Computed values

amorphous HfO2/amorphous In2O3 heterostructure, at interface 1 by HISS (remark: one small model of the interface; the same calculation in HSE06 missed its lab check) -> VBO, E_VBM(a-In2O3) − E_VBM(a-HfO2) 0.32 eV, conduction band edge offset between amorphous In2O3 and amorphous HfO2 (positive when the In2O3 edge is lower) 3.08 eV
van der Waals heterostructure of monolayer GaS on polar monolayer Ga2S3 (α-In2Se3 structure), 1×1 GaS overlayer on the sixfold side of a 1×1 polar layer strained to match it, polarization directed away from the overlayer by rev-vdW-DF2 with spin-orbit coupling (remark: not checked against measurements) -> valence band offset (GaS VBM minus polar-layer VBM) 0.560 eV, GaS VBM with respect to the vacuum level below the polar layer -4.959 eV
monolayer MoS2 on a polar monolayer of CuInP2S6, 2×2 on 1×1 cells, the polar layer strained to fit, the polar layer's dipole towards MoS2, which lies on its side with the Cu by HSE06 on r2SCAN+rVV10 geometries (remark: not checked against measurements) -> valence band offset (MoS2 VBM minus polar-layer VBM) 0.327 eV, MoS2 VBM with respect to the vacuum level below the polar layer -6.864 eV, E_CBM(MoS2) − E_CBM(polar layer) 0.073 eV, conduction band minimum of MoS2 relative to the vacuum level below the polar layer -4.707 eV
van der Waals heterostructure of monolayer PtS2 on polar monolayer Ga2S3 (α-In2Se3 structure), 1×1 PtS2 overlayer on the sixfold side of a 1×1 polar layer strained to match it, polarization directed away from the overlayer by rev-vdW-DF2 (remark: not checked against measurements) -> valence band offset (PtS2 VBM minus polar-layer VBM) 0.609 eV, PtS2 VBM with respect to the vacuum level below the polar layer -4.794 eV, E_CBM(PtS2) − E_CBM(polar layer) 0.483 eV, conduction band minimum of PtS2 relative to the vacuum level below the polar layer -3.197 eV
stack of Al2O3 on As-terminated GaAs(001), interface 2, the lower As-terminated (001) face of GaAs against Al2O3 by TASK (remark: one small model of the interface; the same calculation in HSE06 missed its lab check) -> ΔE_v (GaAs VBM − a-Al2O3 VBM) 3.35 eV, height of the amorphous Al2O3 conduction band edge above that of GaAs 1.20 eV
a stack of Al2O3 on GaN(0001), interface 1, the Ga face, (0001), of GaN against Al2O3 by HISS (remark: one small model of the interface; the same calculation in HSE06 missed its lab check) -> ΔE_v (GaN VBM − a-Al2O3 VBM) 0.66 eV, height of the amorphous Al2O3 conduction band edge above that of GaN 1.79 eV
a stack of amorphous HfO2 on amorphous Al2O3, interface 1 by HISS (remark: one small model of the interface; the same calculation in HSE06 missed its lab check) -> VBO, E_VBM(a-HfO2) − E_VBM(a-Al2O3) 0.23 eV, conduction band edge offset between amorphous HfO2 and amorphous Al2O3 (positive when the HfO2 edge is lower) -0.08 eV
heterostructure of monolayer MoS2 on polar monolayer CuGaP2Se6, 2×2/1×1 stack, matching strain applied to the polar layer, its Cu-free side facing MoS2 and its polarization P pointing away by rev-vdW-DF2 with spin-orbit coupling (remark: not checked against measurements) -> valence band offset (MoS2 VBM minus polar-layer VBM) -0.233 eV, MoS2 VBM with respect to the vacuum level below the polar layer -5.689 eV, E_CBM(MoS2) − E_CBM(polar layer) 0.620 eV, conduction band minimum of MoS2 relative to the vacuum level below the polar layer -4.008 eV
layer stack of SiO2 on the (111) surface of silicon, at interface 1 by DFT (r2SCAN) (remark: one small model of the interface; the same calculation in HSE06 missed its lab check) -> height of the Si valence band maximum above that of amorphous SiO2 2.93 eV, CB offset for electrons in silicon at the barrier of amorphous SiO2, E_C(a-SiO2) − E_C(Si) 2.67 eV
heterostructure of monolayer MoSe2 on polar monolayer CuBiP2Se6, 2×2/1×1 stack, matching strain applied to the polar layer, its Cu-free side facing MoSe2 and its polarization P pointing away by optB86b-vdW (remark: not checked against measurements) -> valence band offset (MoSe2 VBM minus polar-layer VBM) 0.483 eV, MoSe2 VBM with respect to the vacuum level below the polar layer -5.138 eV
van der Waals heterostructure of monolayer WS2 on polar monolayer Al2Se3 (α-In2Se3 structure), 2×2 on √3×√3 R30°, polar layer lattice-matched by strain and polarized away from WS2, contact on its octahedral side by rev-vdW-DF2 (remark: not checked against measurements) -> valence band offset (WS2 VBM minus polar-layer VBM) 0.491 eV, WS2 VBM with respect to the vacuum level below the polar layer -4.087 eV, E_CBM(WS2) − E_CBM(polar layer) 0.926 eV, conduction band minimum of WS2 relative to the vacuum level below the polar layer -2.198 eV
stack of Al2O3 on cation-terminated In0.5Ga0.5As(001), interface 1, the upper cation-terminated (001) face of In0.5Ga0.5As against Al2O3 by TASK (remark: one small model of the interface; the alloy is an ordered stand-in; the same calculation in HSE06 missed its lab check) -> ΔE_v (In0.5Ga0.5As VBM − a-Al2O3 VBM) 1.89 eV, height of the amorphous Al2O3 conduction band edge above that of In0.5Ga0.5As 3.40 eV
monolayer WS2 on a polar monolayer of CuGaP2Se6, 2×2 on 1×1 cells, the polar layer strained to fit, the polar layer's dipole towards WS2, which lies on its side with the Cu by rev-vdW-DF2 (remark: not checked against measurements) -> valence band offset (WS2 VBM minus polar-layer VBM) -0.282 eV, WS2 VBM with respect to the vacuum level below the polar layer -6.175 eV, E_CBM(WS2) − E_CBM(polar layer) 0.661 eV, conduction band minimum of WS2 relative to the vacuum level below the polar layer -4.282 eV
stack of orthorhombic Hf0.5Zr0.5O2(100) on amorphous SiO2, at interface 1 by TASK (remark: one small model of the interface; the same calculation in HSE06 missed its lab check) -> valence band offset (VBM of orthorhombic Hf0.5Zr0.5O2 less that of amorphous SiO2) 0.56 eV, conduction band offset (CBM of amorphous SiO2 less that of orthorhombic Hf0.5Zr0.5O2) 2.74 eV
ZrO2 on Si(001) with a SiO2 interlayer, interface 2, the first interface of SiO2 with ZrO2 by DFT (r2SCAN) (remark: one small model of the interface; the same calculation in HSE06 missed its lab check) -> VBO, E_VBM(a-SiO2) − E_VBM(a-ZrO2) -0.24 eV, conduction band edge offset between amorphous SiO2 and amorphous ZrO2 (positive when the SiO2 edge is lower) -2.13 eV
monolayer BN on a polar monolayer of α-In2Se3-type Al2Se3, √7×√7 on √3×√3 cells, rotated by 11°, the polar layer strained to fit, the polar layer's dipole towards BN, which lies on its fourfold side by r2SCAN+rVV10 (remark: not checked against measurements) -> valence band offset (BN VBM minus polar-layer VBM) -1.063 eV, BN VBM with respect to the vacuum level below the polar layer -8.054 eV